compound; case; method; remark; d_SAM (top uncoated-surface atom to top adsorbate atom, excl. H) [Å]
(0001) face of bare rhenium; ordered monolayer of the thiol C12H26S (R-SH → RS* + ½ H2, R = dodecyl), 3.81 molecules per nm², 1 per cell; rev-vdW-DF2; this kind of calculation missed its lab check; 12.2
clean h-La2O3(0001) surface; ordered monolayer of the phosphonic acid C8H19O3P (R-PO(OH)2 → RPO3H* + H*, R = octyl, H* on a surface anion), 3.74 molecules per nm², 2 per cell; rev-vdW-DF2; "this kind of calculation missed its lab check; protons moved, so the layer isn't quite the equation's product; includes a rearrangement of the surface"; 10.1
bare NiAl(110); ordered monolayer of the alkyne C20H38 (R-C≡CH → RCC* + ½ H2, R = octadecyl), 4.33 molecules per nm², 1 per cell; rev-vdW-DF2; this kind of calculation missed its lab check; 20.0
bare Ta(110); ordered monolayer of the carboxylic acid C13H23F3O2 (R-COOH → RCOO* + ½ H2, R = 12,12,12-trifluorododecyl), 3.72 molecules per nm², 2 per cell; rev-vdW-DF2; "this kind of calculation missed its lab check; a carboxylate has bent over, and binds through its carbon too"; 13.3
(100) face of bare copper; ordered monolayer of the phosphonic acid C12H24F3O3P (R-PO(OH)2 → RPO3H* + ½ H2, R = 12,12,12-trifluorododecyl), 3.94 molecules per nm², 1 per cell; rev-vdW-DF2; this kind of calculation missed its lab check; 14.9
(111) face of bare nickel; ordered monolayer of the thiol C6HF5S (R-SH → RS* + ½ H2, R = pentafluorophenyl), 2.75 molecules per nm², 1 per cell; rev-vdW-DF2; "this kind of calculation missed its lab check; a lower structure may have been missed"; 5.5
uncovered (110) surface of TiO2 with the rutile structure; ordered monolayer of the thiol C6HF5S (R-SH → RS* + H*, R = pentafluorophenyl, H* on a surface anion), 2.09 molecules per nm², 2 per cell; rev-vdW-DF2; "this kind of calculation missed its lab check; sensitive to the slab's thickness"; 3.9
(111) face of bare platinum; ordered monolayer of the carboxylic acid C8H8O2 (R-COOH → RCOO* + ½ H2, R = benzyl), 3.75 molecules per nm², 1 per cell; rev-vdW-DF2; this kind of calculation missed its lab check; 6.5
pristine RuAl(110); ordered monolayer of the carboxylic acid C13H23F3O2 (R-COOH → RCOO* + ½ H2, R = 12,12,12-trifluorododecyl), 3.19 molecules per nm², 2 per cell; rev-vdW-DF2; "this kind of calculation missed its lab check; r2SCAN+rVV10's magnetism here may be an artefact"; 12.5
bare Ir(111); ordered monolayer of the alcohol C4H10O (R-OH → RO* + ½ H2, R = butyl), 5.24 molecules per nm², 1 per cell; rev-vdW-DF2; this kind of calculation missed its lab check; 6.1
uncovered (110) surface of GeO2 with the rutile structure; ordered monolayer of the carboxylic acid C11H5F17O2 (R-COOH → RCOO* + H*, R = 1H,1H,2H,2H-perfluorodecyl, H* on a surface anion), 2.24 molecules per nm², 2 per cell; rev-vdW-DF2; "this kind of calculation missed its lab check; sensitive to the slab's thickness"; 10.5
pristine TiN(100); ordered monolayer of the carboxylic acid C7HF5O2 (R-COOH → RCOO* + ½ H2, R = pentafluorophenyl), 3.2 molecules per nm², 2 per cell; rev-vdW-DF2; this kind of calculation missed its lab check; 7.0
clean monoclinic ZrO2(001); ordered monolayer of the alcohol C10H5F17O (R-OH → RO* + H*, R = 1H,1H,2H,2H-perfluorodecyl, H* on a surface anion), 2.48 molecules per nm², 2 per cell; rev-vdW-DF2; this kind of calculation missed its lab check; 10.0
(111) face of bare aluminum; ordered monolayer of the thiol C6HF5S (R-SH → RS* + ½ H2, R = pentafluorophenyl), 2.9 molecules per nm², 1 per cell; rev-vdW-DF2; this kind of calculation missed its lab check; 6.2
pristine AlN(10-10); ordered monolayer of the phosphonic acid C11H25O4P (R-PO(OH)2 → RPO3H* + H*, R = 11-hydroxyundecyl, H* on a surface anion), 4.32 molecules per nm², 2 per cell; rev-vdW-DF2; "this kind of calculation missed its lab check; protons moved, so the layer isn't quite the equation's product; the molecules pull a cation off the surface, and may etch it"; 14.3
bare θ-TaN(0001), ending in Ta; ordered monolayer of the phosphonic acid C10H6F17O3P (R-PO(OH)2 → RPO3H* + ½ H2, R = 1H,1H,2H,2H-perfluorodecyl), 2.69 molecules per nm², 1 per cell; rev-vdW-DF2; "this kind of calculation missed its lab check; a packing that reacted further is lower, so the layer may not last"; 12.6
4H-SiC(0001), with one OH on each top Si atom; ordered monolayer of the aminosilane C15H33NSi (O-H* + R-SiMe2(NMe2) → O-SiMe2R* + HNMe2, R = undec-10-enyl), 2.04 molecules per nm², 1 per cell; rev-vdW-DF2; "this kind of calculation missed its lab check; on the hexagonally stacked one of this polytype's two terraces; the reference surface relaxed to a lower form"; 8.0
hydroxyl-terminated α-Al2O3(0001) (bridging OH, 15.3 nm⁻²); ordered monolayer of the aminosilane C15H36N2Si (O-H* + R-SiMe2(NMe2) → O-SiMe2R* + HNMe2, R = 11-aminoundecyl), 2.04 molecules per nm², 2 per cell; rev-vdW-DF2; this kind of calculation missed its lab check; 9.5
(111) face of bare silver; ordered monolayer of the carboxylic acid C12H22O2 (R-COOH → RCOO* + ½ H2, R = undec-10-enyl), 5.56 molecules per nm², 2 per cell; rev-vdW-DF2; this kind of calculation missed its lab check; 15.1
bare tetragonal SrTiO3(001), TiO2-ended; ordered monolayer of the amine C6H7N (R-NH2 → RNH2*, R = phenyl), 3.3 molecules per nm², 1 per cell; rev-vdW-DF2; this kind of calculation missed its lab check; 4.6
β-Si3N4(0001) with OH at 6.0 × 10¹⁴ cm⁻² and NH at 6.0 × 10¹⁴ cm⁻²; ordered monolayer of the silanetriol C12H28O3Si (O-H* + R-Si(OH)3 → O-Si(OH)2R* + H2O, R = dodecyl), 4 molecules per nm², 2 per cell; rev-vdW-DF2; "this kind of calculation missed its lab check; the silanes aren't cross-linked"; 13.5
(110) face of bare molybdenum; ordered monolayer of C6H6O (R-OH → RO* + ½ H2, R = phenyl), 3.58 molecules per nm², 1 per cell; rev-vdW-DF2; "this kind of calculation missed its lab check; a ring has leant over, and binds through its carbons"; 3.9
pristine GaN(10-10); ordered monolayer of the amine C18H39N (R-NH2 → RNH2*, R = octadecyl), 4.06 molecules per nm², 2 per cell; rev-vdW-DF2; "this kind of calculation missed its lab check; protons moved, so the layer isn't quite the equation's product"; 17.7
(111) face of bare rhodium; ordered monolayer of the phosphonic acid C6H2F5O3P (R-PO(OH)2 → RPO3H* + ½ H2, R = pentafluorophenyl), 4.02 molecules per nm², 2 per cell; rev-vdW-DF2; this kind of calculation missed its lab check; 8.6
pristine MgO(100); ordered monolayer of the thiol C12H26S (R-SH → RS* + H*, R = dodecyl, H* on a surface anion), 3.79 molecules per nm², 1 per cell; rev-vdW-DF2; "this kind of calculation missed its lab check; protons moved, so the layer isn't quite the equation's product"; 13.0
(0001) face of bare cobalt; ordered monolayer of the thiol C12H10S (R-SH → RS* + ½ H2, R = biphenyl-4-yl), 3.17 molecules per nm², 1 per cell; rev-vdW-DF2; this kind of calculation missed its lab check; 7.7
(111) face of bare gold; ordered monolayer of the phosphonic acid C6H6F9O3P (R-PO(OH)2 → RPO3H* + ½ H2, R = 1H,1H,2H,2H-perfluorohexyl), 2.75 molecules per nm², 1 per cell; rev-vdW-DF2; "this kind of calculation missed its lab check; without the herringbone reconstruction"; 9.2
bare CoSi2(111), ending in a Si-Co-Si trilayer; ordered monolayer of the carboxylic acid C9H18O2 (R-COOH → RCOO* + ½ H2, R = octyl), 5.47 molecules per nm², 2 per cell; rev-vdW-DF2; "this kind of calculation missed its lab check; includes a rearrangement of the surface"; 12.2
uncovered (10-10) surface of hexagonal wurtzite-type ZnO; ordered monolayer of the carboxylic acid C12H24O2 (R-COOH → RCOO* + H*, R = undecyl, H* on a surface anion), 4.47 molecules per nm², 3 per cell; rev-vdW-DF2; this kind of calculation missed its lab check; 14.4
(110) face of bare niobium; ordered monolayer of the phosphonic acid C4H11O3P (R-PO(OH)2 → RPO3H* + ½ H2, R = butyl), 3.72 molecules per nm², 2 per cell; rev-vdW-DF2; this kind of calculation missed its lab check; 6.9
hydroxylated rutile SnO2(110), with 4.7 terminal OH and 4.7 bridging OH per nm²; ordered monolayer of the aminosilane C22H49NSi (O-H* + R-SiMe2(NMe2) → O-SiMe2R* + HNMe2, R = octadecyl), 2.33 molecules per nm², 1 per cell; rev-vdW-DF2; "this kind of calculation missed its lab check; sensitive to the slab's thickness"; 11.9
(0001) face of bare titanium; ordered monolayer of the amine C6H7N (R-NH2 → RNH2*, R = phenyl), 3.85 molecules per nm², 2 per cell; rev-vdW-DF2; "this kind of calculation missed its lab check; r2SCAN+rVV10's magnetism here may be an artefact; not every molecule is bonded to the surface; a ring has leant over, and binds through its carbons; without spin, though the layer may be magnetic"; 3.7